Simulation summary

- H interstitial near the m-HfO2(001)/a-SiO2 interface, depth of 3.2 Å in amorphous SiO2 from interface 2, 1 O neighbor(s) in charge state +1, 1 Si neighbor(s) in charge state -1: TASK (remark: one site in one model; its depth differs with its charge; the same calculation in HSE06 missed its lab check) transition level above valence band of monoclinic HfO2 (+1/-1) 4.08 eV